Compound	Symmetry	Theory	Result
Zr5Ge2Si2	#64	r2SCAN	field gradient Vzz (Ge) 7.38 ×10²¹ V/m²; field gradient's asymmetry (Ge) 0.30; quadrupole coupling size (Ge) 35.0 MHz; highest NQR line (Ge) 5.79 MHz; field gradient Vzz (Si) 2.48 ×10²¹ V/m²; field gradient's asymmetry (Si) 0.15
KNa2O(OH)	#107	r2SCAN	field gradient Vzz (K) 2.97 ×10²¹ V/m²; field gradient's asymmetry (K) 0.00; quadrupole coupling size (K) 4.33 MHz; highest NQR line (K) 2.16 MHz; field gradient Vzz (Na) -1.26 ×10²¹ V/m²; field gradient's asymmetry (Na) 0.81
C18H15N5O	#2	r²SCAN+rVV10	field gradient Vzz (O) -12.9 ×10²¹ V/m²; field gradient's asymmetry (O) 0.73; quadrupole coupling size (O) 7.98 MHz; highest NQR line (O) 2.21 MHz
C8H6O5Zn	C2/c	r²SCAN+rVV10	field gradient Vzz (Zn) -5.55 ×10²¹ V/m²; field gradient's asymmetry (Zn) 0.50; quadrupole coupling size (Zn) 16.4 MHz; highest NQR line (Zn) 4.70 MHz
TlTaTeO6	#149	r2SCAN	field gradient Vzz (Te) 0.29 ×10²¹ V/m²; field gradient's asymmetry (Te) 0.00; field gradient Vzz (O) 9.27 ×10²¹ V/m²; field gradient's asymmetry (O) 0.20; quadrupole coupling size (O) 5.74 MHz; highest NQR line (O) 1.71 MHz
Sc3Al	#194	r2SCAN	field gradient Vzz (Sc) -0.57 ×10²¹ V/m²; field gradient's asymmetry (Sc) 0.64; quadrupole coupling size (Sc) 3.03 MHz; highest NQR line (Sc) 0.622 MHz; field gradient Vzz (Al) -0.01 ×10²¹ V/m²
Tl2CaCeSe4	#10	r²SCAN+rVV10	field gradient Vzz (Ca) 0.75 ×10²¹ V/m²; field gradient's asymmetry (Ca) 0.13; quadrupole coupling size (Ca) 0.735 MHz; highest NQR line (Ca) 0.157 MHz
MgFeSn2	Cmcm	r2SCAN	field gradient Vzz (Mg) -1.55 ×10²¹ V/m²; field gradient's asymmetry (Mg) 0.86; quadrupole coupling size (Mg) 7.48 MHz; highest NQR line (Mg) 2.03 MHz; field gradient Vzz (Fe) 3.67 ×10²¹ V/m²; field gradient's asymmetry (Fe) 0.12
Hf2TiNi2	#127	r2SCAN	field gradient Vzz (Hf) 6.80 ×10²¹ V/m²; field gradient's asymmetry (Hf) 0.46; quadrupole coupling size (Hf) 554 MHz; highest NQR line (Hf) 116 MHz; field gradient Vzz (Ti) 2.77 ×10²¹ V/m²; field gradient's asymmetry (Ti) 0.00
LaRhAs	#194	r2SCAN	field gradient Vzz (La) -4.68 ×10²¹ V/m²; field gradient's asymmetry (La) 0.00; quadrupole coupling size (La) 23.3 MHz; highest NQR line (La) 4.99 MHz; field gradient Vzz (Rh) 8.19 ×10²¹ V/m²; field gradient's asymmetry (Rh) 0.00
V2GaN	R-3m	r2SCAN	field gradient Vzz (V) -1.40 ×10²¹ V/m²; field gradient's asymmetry (V) 0.00; quadrupole coupling size (V) 1.76 MHz; highest NQR line (V) 0.377 MHz; field gradient Vzz (Ga) -14.9 ×10²¹ V/m²; field gradient's asymmetry (Ga) 0.00
Ti8InBi2	#12	r2SCAN	field gradient Vzz (In) 9.22 ×10²¹ V/m²; field gradient's asymmetry (In) 0.08; quadrupole coupling size (In) 172 MHz; highest NQR line (In) 28.7 MHz; field gradient Vzz (Bi) 10.2 ×10²¹ V/m²; field gradient's asymmetry (Bi) 0.79
Mn2Ni2GeSi	#26	r2SCAN	field gradient Vzz (Ge) 1.53 ×10²¹ V/m²; field gradient's asymmetry (Ge) 0.80; quadrupole coupling size (Ge) 7.26 MHz; highest NQR line (Ge) 1.14 MHz; field gradient Vzz (Si) 0.95 ×10²¹ V/m²; field gradient's asymmetry (Si) 0.34
Sm3Ru2Ge4	#12	r2SCAN	field gradient Vzz (Ru) 4.24 ×10²¹ V/m²; field gradient's asymmetry (Ru) 0.15; quadrupole coupling size (Ru) 47.2 MHz; highest NQR line (Ru) 14.1 MHz
LiGdPt4	F-43m	r2SCAN	field gradient Vzz (Li) 0.00 ×10²¹ V/m²; field gradient Vzz (Gd) 0.00 ×10²¹ V/m²
Rb2PdRh2S4	#69	r2SCAN	field gradient Vzz (Rb) -2.71 ×10²¹ V/m²; field gradient's asymmetry (Rb) 0.01; quadrupole coupling size (Rb) 8.76 MHz; highest NQR line (Rb) 4.38 MHz; field gradient Vzz (Rh) -6.60 ×10²¹ V/m²; field gradient's asymmetry (Rh) 0.18